DFT results

crystal & space group & case & method & density of states within about 0.2 eV of the Fermi energy [states/eV per atom] \\
\hline
RuPdO$_4$ & - & (010)-oriented film, film thickness ca. 10 Å, Miller indices {110} referred to the underlying tetragonal lattice & GGA-PBEsol & 0.999 \\
(10$\bar{1}$0) YCuZn surface & P$\bar{6}$2m & 6.1 Å thick & r²SCAN & 0.891 \\